Computed values

| compound | symmetry | functional | result |
|---|---|---|---|
| Rb2Pb(SeO4)2 | R-3m | GW (G0W0@r²SCAN) | calculated bandgap energy 6.54 eV |
| Hf<sub>2</sub>CS | R3m | r2SCAN | E<sub>form</sub> -1.47 eV atom⁻¹ |
| Ba3SbO6 | P21/c | r2SCAN | average Bader charge of Ba 1.58 e; average Bader charge of Sb 3.03 e; average Bader charge of O -1.30 e |
| TiInCu<sub>3</sub>Te<sub>4</sub> | P2<sub>1</sub>/m | r²SCAN+rVV10 | volume per atom 26.1 Å3/atom |